Computed values

[vdW-DF-cx] MgInAlO4 (space group R3m), uniaxial strain ε = -1% along [0001]: calculated smallest direct gap = 2.925 eV
[LDA] SrAgSb (space group P-6m2): lowest ω_opt(Γ) (< 0 if imaginary) = 44.16 cm⁻¹
[LDA] TaRuAl (space group Cmcm): DOS within ~0.2 eV of EF = 0.435 states/eV per atom
[B3LYP] BaO2 (space group Cmcm), -1.2% uniaxial strain along [010]: calculated bandgap energy = 4.50 eV
[LDA] Hf3WN4 (space group Cmmm): atomic volume = 10.8 Å^3/atom
[PBEsol] Sc2SbSe (space group P4/mmm) (remark: without LO-TO splitting): ω_max(Γ) = 267 cm⁻¹
[rSCAN] TiNiGe (space group P4/nmm): DOS within ~0.2 eV of EF = 0.460 states/eV per atom
[WC] CsKPdCl4 (space group Pmmm) (remark: doubtful): electron effective mass = 1.38 m_e
[MS0] MoSi2-type Ti2Zn: atomic volume = 16.1 Å^3/atom
[r²SCAN+rVV10] Cd2Be3S2Te3 (space group R3m): E_f = -0.53 eV atom⁻¹
[HSE06] AgAsN2 (space group I-42d): atomic volume = 12.7 Å^3/atom
[PBEsol] TiPtIn (space group P63/mmc): calculated bandgap energy = 0.00 eV